Computed values

PBE gives CaCd2As2 (P-3m1) (-1% biaxial strain in the (0001) plane) a unit-cell edge length a of 4.407 Å, a unit-cell parameter c of 7.278 Å, a mass density of 5.626 g cm⁻³, a mean distance to the closest neighbouring atom of 2.790 Å, a d_min(As–first shell) of 2.721 Å and a longest As–neighbour distance in the first coordination sphere of 3.066 Å. Measurements on unstrained CaCd2As2 (CaAl2Si2 type, P-3m1) find a = 4.391, c = 7.184 Å (X-ray diffraction) and a density of 5.74 g/cm³ (X-ray density, X-ray diffraction). PBEsol predicts that β-Ge3N4 (+3% (0001) biaxial strain) has a unit-cell edge length a of 8.298 Å, a unit-cell parameter c of 3.048 Å, a mass density of 5.004 g cm⁻³, a mean distance to the closest neighbouring atom of 1.857 Å, a d_min(N–first shell) of 1.854 Å and a longest N–neighbour distance in the first coordination sphere of 1.890 Å. Experiment gives unstrained Ge3N4 (hexagonal) a density of 5.25 g/cm³ (powder, 298 K). Experiment gives unstrained Ge3N4 (β, P63/m) a = 8.038, c = 3.074 Å.